{"compound": "PbBiFeTiO6", "space_group": "Imm2", "system": "+2% (001) biaxial strain", "method": "r²SCAN", "distance from bismuth to the furthest atom in its first coordination sphere [Å]": 2.281, "strain component in the direction normal to (001) [%]": -3.794}